CoRh2Se4 (C2/m) by DFT (r2SCAN) -> avg. Bader vol. (Co) 11.1 Å^3, avg. Bader vol. (Rh) 15.4 Å^3, avg. Bader vol. (Se) 22.1 Å^3
Y2ZnAl3 (P63/mmc) by DFT (r2SCAN) -> avg. Bader vol. (Y) 17.1 Å^3, avg. Bader vol. (Zn) 21.9 Å^3, avg. Bader vol. (Al) 21.0 Å^3
Ba3AgGa2 (Cmmm) by DFT (r2SCAN) -> avg. Bader vol. (Ba) 30.0 Å^3, avg. Bader vol. (Ag) 37.3 Å^3, avg. Bader vol. (Ga) 37.9 Å^3
RbAcCr2O8 (P-3m1) by DFT (r2SCAN) -> avg. Bader vol. (Rb) 27.2 Å^3, avg. Bader vol. (Cr) 7.4 Å^3, avg. Bader vol. (Ac) 23.7 Å^3, avg. Bader vol. (O) 19.6 Å^3
TiMoAl6 (P4/mmm) by DFT (r2SCAN) -> avg. Bader vol. (Ti) 11.8 Å^3, avg. Bader vol. (Mo) 26.2 Å^3, avg. Bader vol. (Al) 13.9 Å^3
intermetallic Mg4RhAu (C2/m) by DFT (r2SCAN) -> avg. Bader vol. (Mg) 7.0 Å^3, avg. Bader vol. (Rh) 40.3 Å^3, avg. Bader vol. (Au) 38.3 Å^3
rock-salt ScO by DFT (r2SCAN) -> avg. Bader vol. (Sc) 9.7 Å^3, avg. Bader vol. (O) 12.3 Å^3
C16H12Cl4N2O2 (C2/c) by r2SCAN+rVV10 -> avg. Bader vol. (C) 9.2 Å^3, avg. Bader vol. (H) 5.6 Å^3, avg. Bader vol. (O) 16.0 Å^3, avg. Bader vol. (N) 12.3 Å^3, avg. Bader vol. (Cl) 29.3 Å^3